Simulation summary

[r2SCAN-D4//PBE0-D3(BJ)] the gas-phase reaction ReI5 → ReI4 + I (remark: a ground state's spin is unsure): BDE_298 = 140.8 kJ mol⁻¹
[PBE0-D3(BJ)] the gas-phase reaction SiMe3(CH2tBu) → SiMe3 + CH2tBu: BDE_298 = 350.5 kJ mol⁻¹, ΔS_rxn at 298 K and 1 bar = 200 J/(mol K)
[ωB97M(2)//PBE0-D3(BJ)] gas-phase reaction ZrCl3(hmds) → ZrCl3 + hmds, hmds: bis(trimethylsilyl)amido (remark: not checked against measurements): BDE_298 = 458.6 kJ mol⁻¹
[CCSD(T)//PBE0-D3(BJ)] the gas-phase reaction MoF5(NMe2) → MoF5 + NMe2 (remark: not checked against measurements): BDE_298 = 220.9 kJ mol⁻¹
[r2SCAN-D4//PBE0-D3(BJ)] gas-phase reaction Hf(NEt2)4 → Hf(NEt2)3 + NEt2 (remark: not checked against measurements): BDE_298 = 360.0 kJ mol⁻¹
[ωB97M-V//PBE0-D3(BJ)] the gas-phase reaction BCl2Br → BCl2 + Br (remark: not checked against measurements): BDE_298 = 415.1 kJ mol⁻¹, Gibbs free energy of reaction at 298 K and 1 bar = 375 kJ mol⁻¹, Gibbs free energy of reaction at 500 K and 1 bar = 348 kJ mol⁻¹, Gibbs free energy of reaction at 700 K and 1 bar = 321 kJ mol⁻¹
[ωB97M(2)//PBE0-D3(BJ)] the gas-phase reaction ReCp(CO)2(PMe3) → ReCp(CO)2 + PMe3 (remark: not checked against measurements): BDE_298 = 307.5 kJ mol⁻¹
[ωB97M-V//PBE0-D3(BJ)] gas-phase reaction TiH → Ti + H (remark: not checked against measurements; a ground state's spin is unsure): BDE_298 = 224.9 kJ mol⁻¹, Gibbs free energy of reaction at 298 K and 1 bar = 200 kJ mol⁻¹, Gibbs free energy of reaction at 500 K and 1 bar = 183 kJ mol⁻¹, Gibbs free energy of reaction at 700 K and 1 bar = 164 kJ mol⁻¹
[ωB97M(2)//PBE0-D3(BJ)] gas-phase reaction AlMe3(OMe2) → AlMe3 + Me2O (remark: this method missed its lab check): BDE_298 = 82.7 kJ mol⁻¹
[ωB97M-V//PBE0-D3(BJ)] gas-phase reaction InPh3 → InPh2 + Ph (remark: not checked against measurements): BDE_298 = 319.5 kJ mol⁻¹, Gibbs free energy of reaction at 298 K and 1 bar = 259 kJ mol⁻¹, Gibbs free energy of reaction at 500 K and 1 bar = 216 kJ mol⁻¹, Gibbs free energy of reaction at 700 K and 1 bar = 173 kJ mol⁻¹
[PBE0-D3(BJ)] gas-phase reaction In(tBu)3 → In(tBu)2 + tBu (remark: not checked against measurements): BDE_298 = 185.3 kJ mol⁻¹, ΔS_rxn at 298 K and 1 bar = 212 J/(mol K)
[ωB97M-V//PBE0-D3(BJ)] gas-phase reaction BMe2Br → BMeBr + Me (remark: not checked against measurements): BDE_298 = 446.7 kJ mol⁻¹, Gibbs free energy of reaction at 298 K and 1 bar = 397 kJ mol⁻¹, Gibbs free energy of reaction at 500 K and 1 bar = 363 kJ mol⁻¹, Gibbs free energy of reaction at 700 K and 1 bar = 329 kJ mol⁻¹
[r2SCAN-D4//PBE0-D3(BJ)] the gas-phase reaction La(SiH3)3 → La(SiH3)2 + SiH3 (remark: not checked against measurements): BDE_298 = 208.3 kJ mol⁻¹
[ωB97M(2)//PBE0-D3(BJ)] the gas-phase reaction LiF → Li + F (remark: not checked against measurements): BDE_298 = 560.5 kJ mol⁻¹
[r2SCAN-D4//PBE0-D3(BJ)] gas-phase reaction NiF2 → NiF + F (remark: the program warned about an electronic state): BDE_298 = 515.5 kJ mol⁻¹
[r2SCAN-D4//PBE0-D3(BJ)] the gas-phase reaction ZrF4(PH3) → ZrF4 + PH3 (remark: not checked against measurements): BDE_298 = 36.9 kJ mol⁻¹